Computed values

At the r²SCAN level, sulfur substituted on an Si site at the coincidence interface of tetragonal MoSi2(110) with O-terminated low (α) quartz SiO2(0001) (Γ = 1/1.59 atoms/nm², 9:7 interface supercell, twisted by 19°, SiO2 lattice strained 4.4% and 4%) (remark: not checked against measurements; an idealized interface, with no sites tried inside the SiO2; the partner has distorted; the conductor would break within itself first; the fracture surfaces are metastable; the bare oxygen-rich face may have a lower form) shows a free surface segregation energy, bulk MoSi2 substitutional site → MoSi2 fracture surface (negative when surface-bound) of -3.91 eV.